First-principles data

rMS-RPBEl predicts that the tetragonal Bi₂MnTi₄ (100) surface (No. 140) (10.4 Å film) (remark: doubtful) has a WF of 4.05 eV. HSE06 hybrid DFT predicts that the tetragonal AgIn₄La₅ (110) surface (No. 123) (5.2 Å film) has a WF of 2.77 eV. r2SCAN meta-GGA predicts that a (100)-oriented slab of ordered Hf₀.₅Ti₀.₅VO₄ (about 10 Å thick (on the ordered crystal's own axes)) has a WF of 6.34 eV. HSE06 hybrid DFT predicts that the monoclinic AuPd₈Sn₂ (100) surface (No. 12) (13.3 Å film) has a WF of 4.48 eV. DFT (PBEsol) predicts that the (010) surface of Pt7Cu4 (P-1) (9.2 Å film) has a WF of 5.20 eV. r²SCAN+SOC gives the tetragonal Au₃Pd₄Ti₄ (101) surface (No. 139) (9.9 Å film) a WF of 3.90 eV. r2SCAN meta-GGA predicts that the rhombohedral Cu₃Ir (11-20) surface (No. 166) (6.5 Å film) has a WF of 4.54 eV. DFT (PBEsol) gives the rhombohedral Co₄FeNi₂ (11-20) surface (No. 160) (6.1 Å film) a WF of 4.51 eV. DFT (PBEsol) predicts that the rhombohedral CuGe₄Ni₂ (0001) surface (No. 166) (16.2 Å film) has a WF of 4.39 eV. HISS gives the hexagonal Al₂Ir (10-10) surface (No. 189) (12.3 Å film) a WF of 4.80 eV. HSEsol gives the (100) surface of Fe2PtNi (I-4m2) (3.7 Å film) a WF of 4.22 eV. r2SCAN meta-GGA gives the (0001) surface of CuZnAs (P-3m1) (7.2 Å film) a WF of 5.22 eV.